Task: estimate the derived from HSE06 and from the Bethe-Salpeter equation (on r2SCAN's bands) result for Cs2Mg(TeO3)2 (space group R-3m, rhombohedral).
Answer: spectral position E_X of the lowest singlet exciton based on the HSE06 minimum direct gap and the exciton binding energy 3.73 eV